PET-MAD, by classical dynamics predicts that α-ThSi2-type LaSi2 (temperature: 1200) has a mean αL (300–1200 K) from uMLIP molecular dynamics of 18.2 ppm/K.